First-principles data

scission of surface-bound (CH3)2NNH2 into surface-bound N(CH3)2 and NH2 on Mo(110) predosed with Cl to 8.0 atoms/nm², 1.12 nm² surface supercell by r²SCAN+rVV10//rev-vdW-DF2 (remark: the same calculation in rev-vdW-DF2 missed its lab check on clean surfaces' barriers; the barrier may be too high, as the path starts above the reactants' lowest state; the layer rearranges into a higher form than its reference, and a lower one may exist) → E$_{TS}$ − E(gas-phase reactant) 0.31 eV, transition-state destabilisation relative to the clean surface, both energies referenced to the gas (positive = less stable) 1.83 eV
splitting of surface-bound Si$_3$H$_8$ into surface-bound SiH$_3$SiH$_2$SiH$_2$ and H on the Ni/Si-terminated (111) face of NiSi already carrying 2.6 PF$_3$ adsorbates per square nanometer, lateral cell area: 1.16 nm² by optB88-vdW//rev-vdW-DF2 (remark: the same calculation in rev-vdW-DF2 missed its lab check on clean surfaces' barriers; any barrier to entering the layer is left out) → E$_{TS}$ − E(gas-phase reactant) -0.28 eV
Al(CH$_3$)$_2$Cl(ads) → Al(CH$_3$)$_2$(ads) + Cl(ads) on Al-terminated Al$_3$Ti(110) at an Cl precoverage of 10.0 nm⁻², lateral cell area: 1.4 nm² by RPBE//rev-vdW-DF2 (remark: the surface itself rearranges; counts from the reactant's rearranged layer; may include a further rebuilding of the surface) → E$_{TS}$ − E(gas-phase reactant) 4.73 eV
Ir(CH$_2$CHCH$_2$)$_3$(ads) → Ir(CH$_2$CHCH$_2$)$_2$(CH$_2$CHCH)(ads) + H(ads) on Ir(111) at a CH$_2$CHCH$_2$ precoverage of 3.1 nm⁻², lateral cell area: 1.61 nm² by RPBE//rev-vdW-DF2 (remark: the barrier may be far too high, as the path may not begin at the reactant's lowest pose; any barrier to entering the layer is left out) → E$_{TS}$ − E(gas-phase reactant) 2.28 eV
the reaction Ti(N(CH3)2)3(Cp)* → Ti(N(CH3)2)3* + (Cp)* on Si-terminated C54-TiSi2(111) precovered with 17.6 Ti per nm², 1.82 nm² cell by r²SCAN+rVV10//rev-vdW-DF2 (remark: the same calculation in rev-vdW-DF2 missed its lab check on clean surfaces' barriers; the program warned about an electronic state; the top lies below the separated reactants or products) → E$_{TS}$ − E(gas-phase reactant) -3.81 eV
CuI* → Cu* + I* on θ-CuAl$_2$(001) (Al-terminated) with 6.2 C$_2$H$_5$/nm² preadsorbed, lateral cell area: 1.46 nm² by optB88-vdW//rev-vdW-DF2 (remark: the same calculation in rev-vdW-DF2 missed its lab check on clean surfaces' barriers; the layer has a lower arrangement that the search missed; the barrier may be too high, as the path starts above the reactants' lowest state; the saddle has no imaginary mode on a rigid slab; the surface itself rearranges) → E$_{TS}$ − E(gas-phase reactant) -1.86 eV, transition-state destabilisation relative to the clean surface, both energies referenced to the gas (positive = less stable) 1.04 eV
N$_2$H$_4$* → 2 NH$_2$* step on Ru(10$\bar{1}$5) bearing an adlayer of 5.9 C$_2$H$_5$/nm², lateral cell area: 1.35 nm² by RPBE//rev-vdW-DF2 (remark: the layer has a lower arrangement that the search missed; the layer rearranges into a higher form than its reference, and a lower one may exist; the search may have missed a lower arrangement of the layer; any barrier to entering the layer is left out) → E$_{TS}$ − E(gas-phase reactant) 0.91 eV
SiH$_2$I$_2$* dissociation to SiHI$_2$* and H* on the Co/Si-terminated CoSi(100) surface at a preadsorbed Co coverage of 20.5 nm⁻², lateral cell area: 1.17 nm² by r²SCAN+rVV10//rev-vdW-DF2 (remark: the same calculation in rev-vdW-DF2 missed its lab check on clean surfaces' barriers; the energy of spin polarization is rev-vdW-DF2's; the saddle is mainly another motion than the bond's breaking; the slab's lower magnetic state isn't used; further bonds break past the saddle) → E$_{TS}$ − E(gas-phase reactant) -1.73 eV
reaction Ni(iPr-dad)2* → Ni(iPr-dad)* + iPr-dad* on Al/Ni-terminated NiAl(110) precovered with 21.9 Ni per nm², 1.64 nm² cell, iPr-dad: 1,4-diisopropyl-1,4-diazabutadiene by RPBE//rev-vdW-DF2 (remark: the barrier may be far too high, as the path may not begin at the reactant's lowest pose; may include the slab's own magnetism; the program warned about an electronic state; DFT didn't follow the whole path) → E$_{TS}$ − E(gas-phase reactant) 1.26 eV
reaction Rh(CH2CHCH2)(CO)2* → Rh(CH2CCH2)(CO)2* + H* on Si-terminated MnP-type RhSi(011) (axes b < a < c) precovered with 3.8 CH2CHCH2 per nm², lateral cell area: 1.58 nm² by optB88-vdW//rev-vdW-DF2 (remark: the same calculation in rev-vdW-DF2 missed its lab check on clean surfaces' barriers; the layer has a lower arrangement that the search missed; the surface itself rearranges; the barrier may be too low, as DFT didn't follow the whole path; any barrier to entering the layer is left out) → E$_{TS}$ − E(gas-phase reactant) -0.13 eV
SiH$_3$CH$_3$(ads) → SiH$_2$CH$_3$(ads) + H(ads) on Si-terminated tetragonal MoSi$_2$(112), C$_6$H$_6$-precovered at 1.8 nm⁻², lateral cell area: 1.65 nm² by rev-vdW-DF2 (remark: this method missed its lab check on clean surfaces' barriers; any barrier to entering the layer is left out) → E$_{TS}$ − E(gas-phase reactant) 0.14 eV
loss of one I atom from adsorbed CH$_3$CH$_2$I to the Rh(111) surface, leaving C$_2$H$_5$* and I*, at a fluorine precoverage of 9.9 atoms per nm², lateral cell area: 1.01 nm² by RPBE//rev-vdW-DF2 (remark: any barrier to entering the layer is left out) → E$_{TS}$ − E(gas-phase reactant) 0.17 eV